| Crystal | Space group | System | Method | Remark | Result | observed |
|---|---|---|---|---|---|---|
| α-GaN(10$\bar{1}$0) surface | - | 8.4 Å thick film | PBE+D3 | - | E$_{vac}$ − E$_{VBM}$ 5.5 eV | GaN (P63mc): ionisation energy = 7.5 eV (p-type; sum of electron affinity and band gap) |
| LaScSi(100) surface | I4/mmm | 6.5 Å thick film | PBE | - | workfunction 3.2 eV | - |
| AgFeAs | P4/nmm | - | PBE | - | Voigt–Reuss–Hill shear modulus 37.66 GPa; Young's modulus (Voigt–Reuss–Hill average) 101.8 GPa; single-crystal elastic constant C11 171.5 GPa; single-crystal elastic constant C12 94.42 GPa; single-crystal elastic constant C13 80.78 GPa; single-crystal elastic constant C33 177.8 GPa | - |
| BiSbTa$_{2}$Se$_{8}$ | - | two-dimensional crystal | PBEsol | - | E$_{form}$ -0.4 eV per atom | - |
| Ga$_{3}$In$_{2}$Sb$_{5}$(11$\bar{2}$0) surface | R3m | 8.9 Å thick film | PBEsol | - | E$_{vac}$ − E$_{VBM}$ 4.6 eV | - |
| GeSc$_{4}$Te$_{7}$ | P$\bar{3}$m1 | neutral Sc vacancy defect (Vac$_\text{Sc}$) (site 1 of 2), 36-atom supercell, referenced to the pure elements | PBE | doubtful | energy of formation 4.4 eV | - |
| ZrTe$_{2}$ | P$\bar{3}$m1 | - | WC | - | density of electronic states g(E) within roughly 0.2 eV on either side of the Fermi level 0.341 states/eV per atom; average Fermi velocity 5.395 10⁵ m/s | - |
| pyrite CuS$_{2}$ | - | Se incorporated on the S sublattice (Se$_\text{S}$), 1 in every 16 substituted | AM05 | - | density of electronic states g(E) within roughly 0.4 eV on either side of the Fermi level 0.495 states/eV per atom | - |
| TiIn$_{3}$ | Imm2 | - | PBEsol | - | E$_{form}$ -0.1 eV per atom | - |
| MgYRu(010) surface | Cmcm | 13.6 Å thick film | PBEsol | - | mean nearest-neighbour distance 2.755 Å; z$_{max}$ − z$_{min}$ of the slab's atomic positions 12.36 Å; separation of the closest pair of atoms 2.502 Å | - |
| Al$_{5}$PAs$_{3}$Sb | R3m | - | PBE | - | electron band mass 0.33 m0 | - |
| SnSi$_{2}$CGe$_{2}$ | P3m1 | neutral antisite Sn on the Ge sublattice (Sn$_\text{Ge}$) (next to 4 Si), supercell size: 24 atoms | HSE06 | - | calculated E$_{LUMO}$ − E$_{HOMO}$ 0.154 eV | - |
| TiNbAl$_{6}$ | C2/m | neutral Al vacancy defect (Vac$_\text{Al}$) (next to 8 Al, 1 Nb and 3 Ti), 24-atom supercell, referenced to the pure elements | PBE | - | energy of formation 2.6 eV | - |
| alpha-cristobalite GeO$_{2}$(001) surface | P4$_{1}$2$_{1}$2 | 7.3 Å thick film | SCAN | - | E$_{vac}$ − E$_{CBM}$ 6.2 eV | - |
| Be$_{2}$MnCo(110) surface | Fm$\bar{3}$m | 3.7 Å thick film | PBEsol | - | density of electronic states g(E) within roughly 0.2 eV on either side of the Fermi level 0.627 states/eV per atom; spin polarisation in the vicinity of the Fermi level -33.70 %; highest spin moment of any atom 3.076 μB | - |
| Cs$_{3}$RbO$_{2}$ | Pn$\bar{3}$m | - | PBEsol | - | density 5.003 g/cc; mean nearest-neighbour distance 3.030 Å; unit-cell parameter a 6.998 Å; avg. distance from Rb to its 4 NNs 3.030 Å; avg. distance from Cs to its 4 NNs 3.030 Å | - |